compound & symmetry & case & theory & surface energy γ [J/m^2] \\
\hline
MnS8Ta4 & P63/mmc, hexagonal & (0001) surface, half a plane of Mn termination above 4 S & DFT (r2SCAN) & 0.5 \\
Heusler PbPd2Sc & - & (111) surface, half a plane of Pb termination above Pd & DFT (r2SCAN) & 1.2 \\
CuGaO3SSr2 & P4/nmm, tetragonal & (101) surface, O termination above Ga & DFT (r2SCAN) & 0.9 \\
Ba13Ca2 & P-1 & (023) surface, ending in Ba13Ca2 over Ba13Ca2 & DFT (r2SCAN) & 0.3 \\